Simulation summary

Task: estimate the DD-r2SCAN result for a substitutional F impurity at the O site paired with a substitutional Si impurity at the Hf site in baddeleyite-type hafnium dioxide (ground-state configuration in each charge state) (remark: its two charges lie on unlike sites or axes; not checked against measurements).
Answer: (-/0) thermodynamic transition level above the valence band edge 5.45 eV, pressure derivative of the (0/-1) level position above the valence-band maximum 50 meV/GPa and pressure coefficient of EC − ε(0/-1) -43 meV/GPa